{"formula": "bare Ru(0001)", "case": "reaction Mo(NtBu)2(NMe2)2 → Mo(NtBu)2(NMe2)* + NMe2* (Mo(NtBu)2(NMe2)2 = bis(tert-butylimido)bis(dimethylamido)molybdenum), 1.57 nm² cell", "xc": "rev-vdW-DF2//r²SCAN+rVV10", "remark": "not checked against measurements", "E(adsorbed products) − E(separated reactants) [eV]": -3.94}
{"formula": "dissociation of adsorbed Al(N(CH₃)₂)2F into adsorbed Al(N(CH₃)₂)F and N(CH₃)₂ on Al-terminated RuAl(100)", "xc": "r²SCAN+rVV10//rev-vdW-DF2", "remark": "this method puts whole depositions too far uphill", "reaction energy with each species adsorbed separately [eV]": 1.45}
{"formula": "the reaction Al(CH3CH(CH2)CH3)(N(CH3)2)* → Al(N(CH3)2)* + CH3CH(CH2)CH3* on Al-terminated Al3Ti(110)", "xc": "RPBE//rev-vdW-DF2", "remark": "this method puts whole depositions too far uphill", "reaction energy with each species adsorbed separately [eV]": 0.88}
{"formula": "H-transfer step from adsorbed CH₂CHCHCO to the Rh(211) surface, CH₂CHCHCO* → CHCHCHCO* + H*", "xc": "rev-vdW-DF2", "remark": "not checked against measurements", "reaction energy with each species adsorbed separately [eV]": -0.11}
{"formula": "the reaction SiHBr3* → SiHBr2* + Br* on Si-terminated C54-TiSi2(111)", "xc": "optB88-vdW//rev-vdW-DF2", "remark": "not checked against measurements", "reaction energy with each species adsorbed separately [eV]": -0.71}
{"formula": "H-transfer step from adsorbed CH₃CH₂C(O)CHCCC to the Ir(211) surface, CH₃CH₂C(O)CHCCC* → CH₃CHC(O)CHCCC* + H*", "xc": "optB88-vdW//rev-vdW-DF2", "remark": "not checked against measurements", "reaction energy with each species adsorbed separately [eV]": -0.29}
{"formula": "O-transfer step from adsorbed HCO to the Cu(111) surface, HCO* → CH* + O*", "xc": "r²SCAN+rVV10//rev-vdW-DF2", "remark": "not checked against measurements", "reaction energy with each species adsorbed separately [eV]": 0.36}
{"formula": "AlCl* → Al* + Cl* on Ni(111)", "xc": "optB88-vdW//rev-vdW-DF2", "remark": "this method puts whole depositions too far uphill", "reaction energy with each species adsorbed separately [eV]": 0.59}
{"formula": "W(110) bearing 5.3 terrace Cl per nm²", "case": "etch step *WO2Cl + *Cl → WO2Cl2(g) (the W is an adatom, and takes Cl from the terrace), surface area of 1.13 nm² per cell", "xc": "r²SCAN+rVV10", "remark": "not checked against measurements", "ΔE to the separated products [eV]": 4.55, "ΔE_rxn (to adsorbed products) [eV]": 1.01, "reaction energy of the product desorption step [eV]": 3.54, "reaction energy to the adsorbed product in its most stable configuration found [eV]": -0.19, "product desorption energy from the most stable adsorption geometry found [eV]": 4.73}
{"formula": "SiF* → F* + Si* on Mo(321)", "xc": "optB88-vdW//rev-vdW-DF2", "remark": "not checked against measurements", "reaction energy with each species adsorbed separately [eV]": -0.73}
{"formula": "bare TiN(100)", "case": "reaction Hf(NEtMe)4 → C12H31HfN4* + H* (by C-H scission, on the surface's metal atoms; Hf(NEtMe)4 = tetrakis(ethylmethylamido)hafnium), 1.16 nm² cell", "xc": "r²SCAN+rVV10", "remark": "not checked against measurements", "E(adsorbed products) − E(separated reactants) [eV]": -2.44}
{"formula": "amorphous SiO₂ with 4.1×10¹⁴ OH/cm²", "case": "reaction O-H* + Mo(NtBu)2(NMe2)2 → O-Mo(NtBu)2(NMe2)* + HNMe2 (Mo(NtBu)2(NMe2)2 = bis(tert-butylimido)bis(dimethylamido)molybdenum), A = 1.45 nm² per cell", "xc": "HSE06-D3(BJ)//r²SCAN+rVV10", "remark": "not checked against measurements; one patch of a glass that a learned potential made; the slab has a lower form", "E(adsorbed products) − E(separated reactants) [eV]": -2.22, "ΔEr for non-interacting reactants going to non-interacting products [eV]": -1.62, "byproduct desorption energy, E_des [eV]": 0.60}
{"formula": "the reaction SiFI* → SiF* + I* on Si-terminated tetragonal WSi2(112)", "xc": "RPBE//rev-vdW-DF2", "remark": "not checked against measurements; the surface itself rearranges", "reaction energy with each species adsorbed separately [eV]": -0.28}
{"formula": "bond scission in adsorbed SiClF₂ yielding SiClF* + F* on the Ni/Si termination of NiSi(010) (Miller indices for b < a < c)", "xc": "rev-vdW-DF2", "remark": "not checked against measurements", "reaction energy with each species adsorbed separately [eV]": -0.53}
{"formula": "Si(111):H with one H per top Si", "case": "etch step (*Si)SiI3 + I(g) → *Si• + SiI4(g) (I• breaking the last Si-Si back bond), surface area of 1.15 nm² per cell", "xc": "HSE06-D3(BJ)//r²SCAN+rVV10", "remark": "not checked against measurements; its electronic state is in doubt; without the halogen atom's spin-orbit coupling", "reaction energy to the adsorbed products, referenced to the separated reactants, excluding desorption [eV]": -0.67}
{"formula": "SiI₄* → SiI₃* + I* on Si-terminated tetragonal MoSi₂(112) with 7.3 preadsorbed Si atoms/nm²", "case": "in-plane cell area 1.24 nm²", "xc": "optB88-vdW//rev-vdW-DF2", "remark": "not checked against measurements; the surface itself rearranges; the layer rearranges into a lower form than its reference; the search may have missed a lower arrangement of the layer", "reaction energy with each species adsorbed separately [eV]": -1.24}
{"formula": "CH₃CNCH₃(a) → CH₃CNCH₂(a) + H(a) on IrAl(110)-Al/Ir", "xc": "r²SCAN+rVV10//rev-vdW-DF2", "remark": "not checked against measurements", "reaction energy with each species adsorbed separately [eV]": 0.47}
{"formula": "Si₀.₅Ge₀.₅(100) (2×1) reconstruction with one F on each atom of the dimers", "case": "etch step (*Ge)2(*GeF)SiF + F(g) → (*Ge)2SiF2 + *GeF• (F• breaking the Si-Ge dimer bond, from the Si side), starting geometry around one Si atom: Si-F bond of 1.59 Å, Si-Ge bonds of 2.38, 2.39 and 2.46 Å, in a cell of 1.22 nm²", "xc": "HSE06-D3(BJ)//r²SCAN+rVV10 with a ωB97M-V cluster correction", "remark": "not checked against measurements; one random arrangement of the alloy", "ΔE from the separated reactants to the product [eV]": -4.42}
{"formula": "hydroxylated wurtzite ZnO(0001) with 5.6×10¹⁴ cm⁻² bridging OH groups", "case": "reaction O-ZnEt* + O3 → O-Zn(CH2CH2-OOOH)* (oxidant's insertion; following O-H* + ZnEt2 → O-ZnEt* + C2H6; the grafted Zn is bonded to one O and one OH of the surface), A = 1.08 nm² per surface cell", "xc": "r²SCAN+rVV10", "remark": "not checked against measurements; the polar slab has an unscreened field", "ΔE_rxn from the separated reactants to the product [eV]": -2.38, "energy of reaction from isolated reactants to product, at the best site identified [eV]": -2.93}
{"formula": "reaction Mo(N(CH3)2)4(NH2)* → Mo(HN(CH3)2)(N(CH3)2)3(NH)* on Mo/N-terminated β-Mo2N(001)", "xc": "optB88-vdW//rev-vdW-DF2", "remark": "this method puts whole depositions too far uphill", "reaction energy with each species adsorbed separately [eV]": -0.37}
{"formula": "native oxide of Co metal (wurtzite CoO(0001) model, 5.7 bridging OH groups per nm²)", "case": "reaction [C5H7O2]* + Ru(tmm)(CO)3 → [C5H7O2]Ru(tmm)(CO)2* + CO (Ru(tmm)(CO)3 = tricarbonyl(trimethylenemethane)ruthenium) at a full inhibitor layer of acetylacetone (enol) (bound by Hacac + OH* → C5H7O2* + H2O; 2.8 per nm²), less one molecule per cell,, A = 1.40 nm² per cell", "xc": "optB88-vdW//r²SCAN+rVV10", "remark": "not checked against measurements; other bonds change too; this method nearly closes the oxide's gap", "E(adsorbed products) − E(separated reactants) [eV]": 1.04, "ΔEr for non-interacting reactants going to non-interacting products [eV]": 1.29}
{"formula": "reaction Ni(Cp)* → Ni* + (Cp)* on Al/Ni-terminated NiAl(110)", "xc": "RPBE//rev-vdW-DF2", "remark": "this method puts whole depositions too far uphill", "reaction energy with each species adsorbed separately [eV]": 1.80}
{"formula": "loss of one F atom from adsorbed MoF₅ to the surface, forming MoF₄* and F*, on Si-terminated Mo₃Si(110)", "xc": "RPBE//rev-vdW-DF2", "remark": "this method puts whole depositions too far uphill; a bond is so stretched that an adsorbate may be little more than its pieces", "reaction energy with each species adsorbed separately [eV]": -0.98}
{"formula": "the reaction H2* → 2 H* on Co/Si-terminated CoSi2(110)", "xc": "RPBE//rev-vdW-DF2", "remark": "not checked against measurements", "reaction energy with each species adsorbed separately [eV]": -0.07}
{"formula": "amorphous Ta₂O₅ with 4.7×10¹⁴ OH/cm²", "case": "reaction HfCpCl3 → Hf(C5H5)Cl2* + Cl* (HfCpCl3 = trichloro(cyclopentadienyl)hafnium), A = 1.27 nm² per cell", "xc": "rev-vdW-DF2//r²SCAN+rVV10", "remark": "not checked against measurements; one patch of a glass that a learned potential made; the slab has a lower form", "E(adsorbed products) − E(separated reactants) [eV]": -1.41}
{"formula": "the reaction NH2* + O* → NH* + OH* on Si-terminated NbSi2(10-12)", "xc": "r²SCAN+rVV10//rev-vdW-DF2", "remark": "not checked against measurements; the surface itself rearranges", "reaction energy with each species adsorbed separately [eV]": 0.46}
{"formula": "surface step SiHOC(CH₃)(CHC(CH₃)(O))* → SiOC(CH₃)(CHC(CH₃)(O))* + H* on the Si-terminated NiSi₂(111) surface", "xc": "RPBE//rev-vdW-DF2", "remark": "not checked against measurements", "reaction energy with each species adsorbed separately [eV]": 0.15}
{"formula": "Al(111) bearing 0.9 terrace Br per nm²", "case": "etch step *AlBr2 + *Br → AlBr3(g) (the Al is an adatom, and takes Br from the terrace), surface area of 1.10 nm² per cell", "xc": "RPBE//r²SCAN+rVV10", "remark": "not checked against measurements", "ΔE to the separated products [eV]": 0.26, "ΔE_rxn (to adsorbed products) [eV]": -0.24, "reaction energy of the product desorption step [eV]": 0.51}
{"formula": "amorphous MoO₃, OH coverage 4.1 nm⁻² (native MoOx model)", "case": "reaction O-H* + MoCl5 → O-MoCl4* + HCl at a full inhibitor layer of aniline (bound by aniline + OH* → C6H6N* + H2O; 2.7 per nm²), A = 1.46 nm² per cell", "xc": "rev-vdW-DF2//r²SCAN+rVV10", "remark": "not checked against measurements; one patch of a glass that a learned potential made", "ΔEr for non-interacting reactants going to non-interacting products [eV]": -0.71}
{"formula": "Si₂₂C₂₂O₃₃H₆₆ model of organosilicate glass (SiCOH) with a methyl-to-silicon ratio of 1", "case": "reaction Si-O + H2O → Si-OH + H-O of one molecule with one Si-O bond, site selected as typical, Si–O distance 1.62 Å, first shell of 3 O and 1 C for the attacked Si and 2 Si for the leaving O, Si–O–Si = 168°", "xc": "r²SCAN+rVV10", "remark": "this method missed its lab check on reaction energies; the glass is a bond-switching model", "net reaction energy E_rxn (reference: molecule in vacuum and empty glass matrix, negative values favorable) [eV]": -0.18}
{"formula": "Ti(0001) bearing 3.4 terrace Br per nm²", "case": "etch step *TiBr + *Br → TiBr2(g) (the Ti is an adatom, and takes Br from the terrace), surface area of 1.19 nm² per cell", "xc": "r²SCAN+rVV10", "remark": "not checked against measurements; r2SCAN+rVV10's magnetism here may be an artefact; the open-shell product is less sure", "ΔE to the separated products [eV]": 4.74, "reaction energy of the product desorption step [eV]": 4.73}
{"formula": "Al₂O₃ glass", "case": "reaction Al-O + H2O → Al-OH + H-O of one molecule with one Al-O bond, one scissile bond of 1.72 Å selected for a low-lying transition state, with 4 O around the target Al and 3 Al around the leaving O, whose other bonds are at 127° and 148° to it", "xc": "r²SCAN on r²SCAN+rVV10 geometries", "remark": "the same calculation in r2SCAN+rVV10 missed its lab check on reaction energies; a learned potential made the glass; other bonds change too; the search is unsure in glasses with a metal; the attacked bond doesn't fully break; includes a lasting rearrangement of the glass", "net reaction energy E_rxn (reference: molecule in vacuum and empty glass matrix, negative values favorable) [eV]": -0.78}